Crystal	Symmetry	Method	Computed energy band gap [eV]
SrMg2Pt	R3m, rhombohedral	HSE06	0.00
Hf2AlC MAX phase	P63/mmc	WC	0.00